First-principles data

Crystal; Symmetry; Case; Functional; Remark; Result
C replacing O, plus added F, near the interface of an amorphous Al2O3 layer on amorphous InGaZnO4; -; d_int = 2.8 Å (in a-InGaZnO4, from interface #1); HISS; "one site in one model; includes a wider rearrangement of the stack; an unsure charge correction; not checked against measurements"; "energy released on binding a free F atom, with the defect in charge state +4 both before and after 3.44 eV; energy released on binding a free F atom, with the Fermi level at the valence-band maximum of amorphous InGaZnO4 3.44 eV; Eb(F) at EF = midgap of a-InGaZnO4 (vs. free F atom, Eb > 0 means bound) 3.84 eV; F binding energy with EF at the conduction band edge of a-InGaZnO4 (free-atom reference, positive = bound) 5.62 eV"
nickel monoaluminide; Pm-3m, #221; Re_{Al} defect; DFT (PBEsol); "not checked against measurements; it's magnetic in only some functionals"; "E_f − E_f,min for Re sites, Ni-rich limit bounded by zero native defect formation energy 0.00 eV; E_f − E_f,min for Re sites, Al-rich limit bounded by zero native defect formation energy 1.92 eV; E_f − E_f,min for Re sites at mid-range chemical potentials 0.92 eV"
HCHO adsorbed on the clean RuAl(110) surface; -; undissociated, 1.00 molecules/nm²; r2SCAN+rVV10; this method missed its lab check; adsorption energy E_ads (negative = exothermic) -1.96 eV
neutral Kr atom interacting with a neutral Zr atom in vacuum; -; lowest-energy state found, μ > 0 for Zr(δ+) polarity; scalar-relativistic r2SCAN; -; "dipole moment function μ(R) at R = 0.7 Å -2.70 D; dipole moment function μ(R) at R = 0.8 Å -2.90 D; dipole moment function μ(R) at R = 0.9 Å -2.61 D; dipole moment function μ(R) at R = 1 Å -1.50 D; dipole moment function μ(R) at R = 1.1 Å -0.74 D; dipole moment function μ(R) at R = 1.2 Å -0.79 D"
Si(110):H (1 H per top Si); -; etch step (*Si)(*SiH)2SiH + NH3(g) → (*Si)(*SiH)SiH(NH2) + *SiH2 (NH3 breaking the Si-Si chain bond), supercell cross-section 1.25 nm²; rev-vdW-DF2//r2SCAN+rVV10; not checked against measurements; "reactant adsorption energy (negative if bound) -0.16 eV; E(product) − E(separated reactants) 0.63 eV"
loss of one O atom from adsorbed MoO2Cl2 to the Mo(110) surface, leaving MoOCl2* and O*, at a hydrogen precoverage of 10.7 atoms per nm²; -; cell cross-section 1.12 nm^2; r2SCAN+rVV10//rev-vdW-DF2; "the same calculation in rev-vdW-DF2 missed its lab check on clean surfaces' barriers; the layer rearranges into a higher form than its reference, and a lower one may exist; it may split as it lands"; energy barrier for the surface reaction from the adsorbed initial state 0.24 eV
the gas-phase dissociative ionization e⁻ + Cu(allyl) → Cu + allyl⁺ + 2 e⁻; -; -; r2SCAN-D4//ωB97X-D3(BJ); not checked against measurements; thermodynamic energy threshold E_thr at 0 K 10.10 eV
gas-phase ion-pair formation e⁻ + c-C3F6O → C2F3O⁺ (SMILES F[C]1OC1(F)F) (rearranged) + CF3⁻ + e⁻; -; parent molecule: hexafluoropropylene oxide; PBE0-D3(BJ)//ωB97X-D3(BJ); not checked against measurements; thermodynamic energy threshold E_thr at 0 K 10.53 eV
bare W(110); -; "reaction HfCl4 → HfCl3* + Cl* at a full inhibitor layer of 1,2,4-triazole (bound by triazole → C2H3N3*; 2.7 per nm²), less one molecule per cell,, 1.48 nm² cell"; optB88-vdW//r2SCAN+rVV10; not checked against measurements; final-state energy with products adsorbed, relative to reactants at infinite separation -2.87 eV
interstitial oxygen at the coincidence boundary between the (110) face of tetragonal WSi2 and the N-terminated TiN(111) surface; -; 0.71 nm² of interface per solute atom, surface cell ratio 4:9, relative rotation 0.2°, residual TiN strain 1.2% / 0.4%; DFT (r2SCAN); "this method missed its lab check; an idealized interface, with no sites tried inside the TiN"; "Rice-Wang embrittlement energy per solute atom, signed negative for embrittlers and positive for cohesion enhancers, solute ending up on the TiN fracture surface 2.09 eV; solute-induced change in the work of separation per unit area, with the solute left on the TiN fracture surface 0.47 J/m²"
gas-phase DEA reaction AlOCl2 + e⁻ → AlOCl⁻ + Cl; -; -; r2SCAN-D4//ωB97X-D3(BJ); not checked against measurements; thermodynamic energy threshold E_thr at 0 K 1.57 eV
hexagonal wurtzite GaN with a cation-site Be fraction of 4.17% and an anion-site O fraction of 4.17%; -; no applied stress, one SQS realization with cell contents Ga46Be2N46O2, uniformly poled (one domain); hybrid DFT (HSE06); not checked against measurements; "second-order elastic constant C11 347 GPa; second-order elastic constant C12 123 GPa; second-order elastic constant C13 93 GPa; second-order elastic constant C33 396 GPa; second-order elastic constant C44 98 GPa"
atomic C adsorbed on Si-terminated C49-TiSi2(021) (axes a < c < b); -; -; RPBE//rev-vdW-DF2; the same calculation in rev-vdW-DF2 missed its lab check; E_form using CH4 gas and H2 gas as references 1.63 eV
zinc-blende Si0.5Ge0.5; -; Ge_{i} defect, ordered alloy, total magnetic moment 1 μB for q = +1 and 0 μB for q = 0, metastable configuration for q = +1; DFT (r2SCAN); "one charge is never the lowest (negative U); the same atoms are lower as another defect; one vibration describes it poorly; one charge would lose its carrier to a band; from an extrapolated curve; such values missed their lab check"; Huang–Rhys factor on the q = +1 potential energy surface, starting from the q = 0 structure 29
indium gallium zinc oxide; P2/m, #10; Ir_{Ga} defect, Ga and Zn ordered in rows, charge +3, spin 1/2, about Cs symmetry, nucleus: O with 1 Ir at 1.92 Å and 3 In at 2.30 to 2.33 Å, 1.92 Å from the atom with the most spin; r2SCAN on HSE06 geometries; -; "nuclear quadrupole coupling constant of ¹⁷O -5.20 MHz; site spin magnetisation (Voronoi-cell integration) 0.100 electrons"
bare Ru(0001); -; "reaction HfCp(NMe2)3 → C11H22HfN3* + H* (by C-H scission; HfCp(NMe2)3 = (cyclopentadienyl)tris(dimethylamido)hafnium) at a full inhibitor layer of pivalic acid (bound by tBuCOOH → C5H9O2* + ½ H2; 3.8 per nm²), 1.57 nm² cell"; optB88-vdW//r2SCAN+rVV10; not checked against measurements; "transition-state energy relative to the separated reactants 1.36 eV; ΔE‡ (from the adsorbed state) 2.19 eV; shift of the transition-state energy by the inhibitor, inhibited less uninhibited surface, each at its best site 3.53 eV"
scandium-doped wurtzite GaN (50% of cation sites); -; (0001) film, +3% epitaxial strain, one Ga24Sc24N48 SQS supercell, single-domain state; r2SCAN+rVV10; not checked against measurements; "e33 4.26 C m⁻²; e31 -0.65 C m⁻²; e15 -0.06 C m⁻²; e31,eff of a substrate-clamped thin film -4.78 C m⁻²"
Σ3 (111)[1-10] symmetric tilt grain boundary (coherent twin) in fcc Cu; -; -; r2SCAN + Landauer transport; this method missed its lab check; "ASR (area-specific resistance) 0.0266 fΩ m²; average reflection probability R 2.88 %; ballistic Landauer conductance per unit area 1.084 ×10¹⁵ S/m²"
gas-phase ion-pair formation e⁻ + CH2(SiMe3)2 → (CH3)2SiCH2Si(CH3)3⁺ (rearranged) + CH3⁻ + e⁻; -; parent molecule: bis(trimethylsilyl)methane; r2SCAN-D4//ωB97X-D3(BJ); not checked against measurements; thermodynamic energy threshold E_thr at 0 K 9.46 eV
freestanding (001)-oriented tetragonal ZrO2 (P42/nmc) thin film with a thickness of 6 cation layers; -; 4 adsorbed H2O per face per 26 Å² surface unit cell, indices based on a 3.6 × 3.6 × 5.2 Å unit cell; r2SCAN+rVV10; "not checked against measurements; it may have no barrier to the lower form; some molecules are loosely bound and turn easily; sensitive to the arrangement of H; only metastable; the k-mesh can miss a band edge"; "VBM depth below the mean vacuum level of the two faces 7.42 eV; electron affinity E_vac − EC (avg. of both sides) 2.86 eV; theoretical VBM–CBM gap (counting any surface states) 4.6 eV"
polar Pca2₁ phase of ZrO2 with 25 cat.% Ce; -; zero stress, one Zr24Ce8O64 special quasirandom structure (SQS); r2SCAN+rVV10; the polar phase is strongly distorted; "orientationally averaged static dielectric constant, clamped cell 35.9; clamped static relative permittivity along a (long axis) 25.3; low-frequency dielectric constant along [010], clamped cell 31.9; εcc(0) at fixed strain, c being the polar axis 50.5"
a-SiO2 slab with 4.1 surface OH per nm²; -; "reaction C2H2N3* + H2 → triazole + H* at a full inhibitor layer of 1,2,4-triazole (bound by triazole + OH* → C2H2N3* + H2O; 3.4 per nm²), 1.45 nm² surface unit cell, gas-phase pressure of 10 Pa"; transition-state theory on HSE06-D3(BJ)//r2SCAN+rVV10; "r2SCAN+rVV10 missed its lab check on layers' densities and losses; one patch of a glass that a learned potential made; the loss may only thin the layer; the slab has a lower form"; "base-10 logarithm of the per-site net rate in s⁻¹ at 150 °C, assuming no competing reactions -13.0; base-10 logarithm of the per-site net rate in s⁻¹ at 250 °C, assuming no competing reactions -10.1; base-10 logarithm of the per-site net rate in s⁻¹ at 350 °C, assuming no competing reactions -8.1; base-10 logarithm of the per-site net rate in s⁻¹ at 450 °C, assuming no competing reactions -6.6"
dissociation of gaseous BH(OH) into BH and OH; -; -; B2GP-PLYP-D3(BJ)//ωB97X-D3(BJ); not checked against measurements; bond strength (BDE, 0 K) 5.67 eV
In-Zn-O in the amorphous phase (In:Zn at. ratio 1:2); -; In atom (bonded to 6 O at 2.06 to 2.60 Å), sample 1, generated by quenching, no defect introduced; DFT (r2SCAN); "such values missed their lab check, which had only other elements; a learned potential made the glass"; "¹¹⁵In NMR quadrupolar coupling parameter C_Q -302 MHz; EFG asymmetry parameter η 0.05"